First-principles data

* ordered SrZr0.5Ti0.5O3 (P4/mmm), at 15 GPa: r²SCAN effective mass of electrons 0.61 mₑ